initially bare Cu(111), after adsorbing 13.7 F per nm², 0.66 nm² cell by r2SCAN+rVV10 (remark: a rebuilt layer, which a real surface needn't reach; from a provisional projection) → baseline mean ICOHP per surviving Cu–Cu back bond, prior to modification, surface Cu that goes on to bond 1 added F -0.85 eV, mean ICOHP of the intact Cu–Cu back bonds after modification, for surface Cu bonded to 1 added F -0.82 eV